First-principles data

* Sc2NiGa (P4/mmm, tetragonal): PBEsol elastic Debye temperature 376.1 K
* AuBS2 (P2_1, monoclinic): r2SCAN elastic Debye temperature 285.2 K
* Cs3RbPd2Se4 (Cm, monoclinic): HSE06 elastic Debye temperature 156.2 K
* BaInAlTe4 (P4/nbm): PBEsol elastic Debye temperature 155.3 K
* La3AuS6 (P-1, triclinic): PBEsol elastic Debye temperature 209.6 K
* In9GaPb2 (Pmmm): PET-OMAD-S (machine-learned potential) (remark: doubtful: it relaxed to a cell whose proportions differ from the given one's by over 8%) elastic Debye temperature 91.60 K
* HgPbTe2 (P4/mmm, tetragonal): PBEsol elastic Debye temperature 143.5 K
* SrAg2InGa (Imm2): PBEsol elastic Debye temperature 186.6 K